Calculated properties

Crystal, Space group, Case, Functional, Remark, Result
amorphous Ga-Zn oxide (Ga:Zn = 2:1), -, "O atom (neighbours Ga at 1.86 Å (which has 4 O), Ga at 1.89 Å (4 O), Ga at 1.95 Å (3 O); 3.18 Å from the defect) at an O vacancy (charge 0; the missing O was bonded to 2 Ga and 1 Zn; nearest metals Zn at 1.6 Å, Ga at 1.7 Å, Ga at 2.4 Å, Ga at 3.1 Å and Ga at 3.2 Å)", HSE06 on r2SCAN geometries, such values missed their lab check; a learned potential made the glass, ¹⁷O QCC (C_Q) 5.38 MHz; quadrupolar asymmetry parameter η_Q 0.24
MoSi2, "I4/mmm, #139", interstitial manganese (Mn_i) diffusion, RPBE on r2SCAN geometries, -, μ(Mn) at the transition state 1.91 Bohr magnetons
polar Pca2_1 Hf0.5Zr0.5O2(001) slab between the (0001) faces of two ruthenium electrodes shorted together, -, "8 cation planes thick, ordered alloy, hcp Ru strained to fit the film, abrupt single-domain model, polarization counted from cubic fluorite, polarized from bottom to top, with one O vacancy in the outermost layer at the top interface, one per 79 Å², neutral cell, planes counted from the interface that the polarization points away from", r2SCAN+rVV10, not checked against measurements; the electrode is strained by up to 5.9%, average cation charge from Bader analysis in cation layer 1 2.57 e; average cation charge from Bader analysis in cation layer 2 2.67 e; average cation charge from Bader analysis in cation layer 3 2.67 e; average cation charge from Bader analysis in cation layer 4 2.67 e; average cation charge from Bader analysis in cation layer 5 2.67 e; average cation charge from Bader analysis in cation layer 6 2.67 e
TaN, "P-6m2, #187", "interstitial chlorine (Cl_i) diffusion, parallel to [001], the direction of highest diffusivity, in Cl2 gas at 1 bar, treated as a dilute solid solution with no compound phases, at equilibrium Cl replaces one N and pushes it off its site", r2SCAN+rVV10 + harmonic transition-state theory on rescaled r2SCAN geometries and vibrations, "not checked against measurements; the small cell strains the interstitial, raising its energy; the small cell strains the saddle, raising its energy; a lower path may have been missed; reaching this path from the most stable site may cost more", "log10 P (permeability in atoms/m/s, T = 100 °C) -160.9; log10 P (permeability in atoms/m/s, T = 400 °C) -81.4; log10 P (permeability in atoms/m/s, T = 800 °C) -44.5"
amorphous In-Ga-Zn oxide (In:Ga:Zn = 4:1:1), -, "O atom (bonded to 4 In; 3.81 Å from the defect) (the lower in coupling of 2 such) at an O vacancy holding one H (charge -1; as H on metal; the missing O was bonded to 1 In and 2 Ga; nearest metals Ga at 1.6 Å, In at 1.7 Å, Ga at 2.1 Å, In at 3.5 Å and In at 3.6 Å)", HSE06 on r2SCAN geometries, "such values missed their lab check; a learned potential made the glass; it may ionize in a larger cell; metals trap two of the electrons, and in HSE06 such forms are almost never as stable as charge +1", ¹⁷O QCC (C_Q) -1.97 MHz
protolytic elimination of C2H6 from Ga(C2H5)2F + HF to form Ga(C2H5)F2 in the gas phase, -, -, transition-state theory with Eckart tunneling on ωB97M-V//ωB97X-D3(BJ), this method missed its lab check on rates, log10(k_∞/k_coll) at 100 °C -7.6; log10(k_∞/k_coll) at 200 °C -6.8; log10(k_∞/k_coll) at 300 °C -6.3; log10(k_∞/k_coll) at 400 °C -5.9
pristine Rh(111), -, "surface Rh atom (bonded to 9 Rh, and to Cl of the adsorbate; 0.1 Å above the adsorbate-free surface's top heavy atom; one of 2 alike) beside intact adsorbed SiMe2Cl2, surface concentration Γ = 1.01 nm⁻²", r2SCAN on r2SCAN+rVV10 geometries, "at best metastable, as a reacted form is lower", Rh Bader charge (ground state) 0.02 e; Bader charge of Rh with the core hole (hole charge included) -0.10 e
beta-Ga2O3, "C2/m, #12", "carbon–vacancy defect pair (C_O–V_O), O sites with 3 Ga ligands, mean bond length 1.91 Å, and 4 Ga ligands, mean bond length 2.01 Å, net spin moment 1 μB when the charge is +1 and 0 μB when it is 0, metastable geometry at charge 0", HSE, one charge is never the lowest (negative U), "mass-weighted atomic displacement between the relaxed +1 and 0 charge states 3.79 amu^½ Å; max. atomic displacement, +1/0 0.43 Å"